Simulation summary

crystal, space group, functional, modulus of rigidity [GPa], Young's modulus E [GPa]
Heusler TiFe2Sb, -, r2SCAN meta-GGA, 93, 231
Rh5InFe6O18, "P3, no. 143", r²SCAN+U, 80, 215
Cs8Pb3Sn2S4, P1, r²SCAN+rVV10, 5, 13
PO, "P-1, no. 2", r²SCAN+rVV10, 16, 40
Ga2Co3Zr, "P-3m1, no. 164", r2SCAN meta-GGA, 81, 206
Y3CaK3Te7, "R3m, no. 160", r²SCAN+rVV10, 20, 49
Hf3O4H4, "P21/m, no. 11", r2SCAN meta-GGA, 107, 272
ReWC, "P63mc, no. 186", r2SCAN meta-GGA, 173, 452
TlSbS2, "R-3m, no. 166", r²SCAN+rVV10, 26, 67
Ti2CoPd5, Cmcm, DFT (PBEsol), 93, 243
Cr2Ge3O10, Cm, r²SCAN+rVV10, 132, 337
RuSr2O5, "Pnma, no. 62", r2SCAN meta-GGA, 50, 129
Sr2Fe2Rh3B4, Fmmm, r2SCAN meta-GGA, 82, 206
ScMoO3, R3c, r²SCAN+U, 75, 199
Ga3Co2, "P-3m1, no. 164", r2SCAN meta-GGA, 76, 193
PtNiCo6, "Fm-3m, no. 225", r2SCAN meta-GGA, 87, 230